HSE06 hybrid DFT run on MgCu2SiSe2S2 (C2) finished: E_f = -0.8 eV per atom
DFT (PBEsol) run on A15 V3Ge (Pm-3n), wavelength: 633, thickness: 10 finished: minimum ħω_p over polarizations = 3.47 eV, ratio of the two largest principal plasma energies (smaller/larger) = 1, R(633 nm) = 62 %, localized surface plasmon resonance quality factor −ε_1/ε_2 at 633 nm = 0.06, color coordinate L* = 82, CIELAB a* = 1